{"compound": "ordered In0.75Ga0.25Se0.75S0.25", "space_group": "P3m1", "system": "neutral selenium vacancy (V_Se) (site 2 of 3), 32-atom host supercell, chemical potentials taken from the elemental phases", "method": "LDA", "remark": "doubtful: it includes the strain energy of another functional's geometry", "E_f [eV]": 3.13}
{"compound": "ordered Cd0.25Zn0.75O", "space_group": "P3m1", "system": "neutral oxygen vacancy (V_O) (site 4 of 4), 32-atom host supercell, chemical potentials taken from the elemental phases", "method": "LDA", "remark": "doubtful: it includes the strain energy of another functional's geometry", "E_f [eV]": 4.83}